Task: estimate the r2SCAN result for C on Si's site next to interstitial H in diamond cubic Si [Fd-3m] (charge -1, C3v symmetry, local vibrational mode: the 4th highest of 4).
Answer: harmonic wavenumber 543 cm-1, harmonic wavenumber (D in place of the defect's H) 535 cm-1 and harmonic wavenumber (¹³C in place of ¹²C at the defect's C) 534 cm-1

Task: estimate the PBEsol result for the band of the Mo-O stretch of OH bonded to Mo (mixed with the motion of the slab's own bonds; one mode per cell) at the reacting site after the step O-MoCl4* + H2O → O-MoCl3(OH)* + HCl (earlier: MoCl5 binds at O-H and loses Cl as HCl) on α-cristobalite SiO2(101) with 4.9 single silanols per nm² (1.6 nm² cell) (remark: such values missed their lab check in r2SCAN+rVV10; the product may have lower forms; less sure, as it couples to atoms that were held).
Answer: harmonic wavenumber 729 cm-1